When YNaSeS (space group Cm) is calculated with r2SCAN, the crystal density is 3.836 g/cm3, the mean nearest-neighbor separation is 2.818 Å, the unit-cell parameter a is 7.021 Å, the lattice parameter b is 12.16 Å, the unit-cell parameter c is 7.169 Å and the lattice parameter β (conventional cell) is 108.9 °.
We ran PBEsol on a neutral Si-on-Ge antisite (site 2 of 2) in Ge2Si9C (space group P3m1) (48-atom cell) and found that its mean outward displacement of first-shell atoms from the defect site is -0.038 Å and its maximum host-atom displacement Δr_max is 0.068 Å.
We ran HSE06@PBE on the (11-20) surface of HCdOCl (space group P63mc) (9.1 Å film) and found that its electron affinity is 3.75 eV.
We ran MACE-MPA-0 (machine-learned potential) on Na4Zn4SiCSe2 (space group I4mm) and found that its volume per atom is 20.6 Å³/atom.
When Mg_Ti in TiSi (space group Cmmm) (1 in 16) is calculated with PBEsol, the substitution energy E_sub is 1.60 eV.
We ran PBE on Sn2ZnCdO6 (space group R3) and found that its K0 is 129 GPa.
When Ni3Cl5Br (space group Cm) is calculated with TASK, the highest spin moment of any atom is 1.642 μ_B.
When CsRbCd8As6 (space group P2/m) is calculated with r²SCAN+D3(BJ) (remark: doubtful: it includes the strain energy of another functional's geometry), the E_form is -0.33 eV atom⁻¹.
We ran r²SCAN+D3(BJ)-ATM on HfTiN2 (space group Pmmn) and found that its lowest zone-center optical phonon frequency (negative if imaginary) is 145.7 1/cm.
We ran SevenNet-0 (machine-learned potential) on Pt2CuAl6 (space group I4/mmm) and found that its E_form is -0.70 eV atom⁻¹.
When A-type Y2O3 (space group P-3m1) is calculated with r2SCAN, the calculated lowest direct band-gap energy E_dir is 5.200 eV. In experiments on Y2O3 (Ia-3), the band gap is 5.6 eV (approximate value).
When the (110) surface of ZnCdMg2O4 (space group P4mm) (8.9 Å film) is calculated with PBE, the surface formation energy is 0.51 J m⁻².
We ran HSEsol on the (001) surface of rock salt SnTe (16.0 Å film) and found that its calculated band gap is 0.57 eV. Measurements on bulk SnTe (NaCl type, Fm-3m) find a band gap of 0.3 eV.
When the (010) surface of Al3NiPtTi (space group Amm2) (5.8 Å film) is calculated with r2SCAN, the electronic DOS in a window of about ±0.2 eV centered on the Fermi energy is 0.554 states/eV per atom.
We ran TPSS on the (001) surface of NaCl-type LuN (9.4 Å film) (remark: doubtful: it includes the strain energy of another functional's geometry) and found that its surface formation energy is 1.23 J m⁻².
When the (110) surface of B2 RuTi (space group Pm-3m) (4.4 Å film) is calculated with PBEsol (remark: doubtful: it includes the strain energy of another functional's geometry), the surface formation energy is 2.62 J m⁻².
We ran LDA on a sheet of WSTe (space group Cm) (1 layer) and found that its calculated band gap is 1.52 eV.
We ran PBEsol on the (110) surface of GdS (space group Fm-3m) (7.8 Å film) (remark: not the ground state) and found that its magnetic moment is 3.51 μB per atom.
When the (010) surface of ZrHfN2 (space group C2/m) (4.8 Å film) is calculated with PBE, the mean nearest-neighbor separation is 2.115 Å, the slab thickness between the outermost nuclei is 3.029 Å and the shortest interatomic distance is 2.050 Å.
We ran r2SCAN on the (001) surface of beta-tin Si (space group I41/amd) (10.6 Å film) (remark: doubtful: it includes the strain energy of another functional's geometry) and found that its surface formation energy is 0.71 J m⁻². In the lab, Si (Fd-3m) shows a surface energy of 1.23 J/m² ({111} implied).
We ran SCAN on neutral Va_Al (next to 8 Al, 2 Nb and 2 Ti) in Al6NbTi (space group C2/m) (24-atom cell, from the pure elements) (remark: doubtful: it includes the strain energy of another functional's geometry) and found that its ΔEf is 2.62 eV.
We ran vdW-DF-cx on a sheet of MoWS4 (space group Cm) (1 layer) and found that its electron affinity is 4.16 eV.
We ran PBEsol on neutral Va_Ge in GeS (space group R3m) (32-atom cell, Ge-rich) and found that its ΔEf is 0.56 eV.
When neutral C_i in GaReBe4 (space group F-43m) (24-atom cell, from the pure elements) is calculated with MACE-MPA-0 (machine-learned potential), the ΔEf is 1.56 eV.
When AgAu (space group R-3m) is calculated with WC, the electronic DOS in a window of about ±0.2 eV centered on the Fermi energy is 0.292 states/eV per atom and the ⟨vF⟩ is 13.07 10⁵ m/s.
When the (110) surface of B2 RuSc (13.4 Å film) is calculated with PBE (remark: doubtful: it includes the strain energy of another functional's geometry), the surface formation energy is 1.77 J m⁻².
We ran r2SCAN on Nb2VTaHf4N8 (space group Fmm2) and found that its electronic DOS in a window of about ±0.4 eV centered on the Fermi energy is 0.351 states/eV per atom and its ΔE_mix vs. Pmm2 Hf2TaNbN4 and Pmm2 Hf2VNbN4 is -5.036 meV atom⁻¹.
We ran MACE-MPA-0 (machine-learned potential) on the (111) surface of L12 TaIr3 (space group Pm-3m) (9.1 Å film) and found that its surface formation energy is 2.65 J m⁻².
When Cd2MgZnSn4O12 (space group R3) is calculated with MACE-MPA-0 (machine-learned potential), the Hill shear modulus is 45.93 GPa, the VRH Young's modulus is 123.6 GPa, the single-crystal elastic constant C11 is 253.9 GPa, the single-crystal elastic constant C12 is 123.8 GPa, the single-crystal elastic constant C13 is 77.43 GPa and the single-crystal elastic constant C33 is 175.2 GPa.
When the (001) surface of FeSi-type MnSi (9.0 Å film) is calculated with PBEsol, the work function Φ is 4.32 eV.
When the (001) surface of CaSrGe (space group Pnma) (18.4 Å film) is calculated with PBEsol+D3(BJ), the calculated band gap is 0.33 eV.
When P_O (1-fold site) in SnZn4SiO8 (space group F-43m) (1 in 32) is calculated with PBEsol, the substitution energy E_sub is 5.34 eV.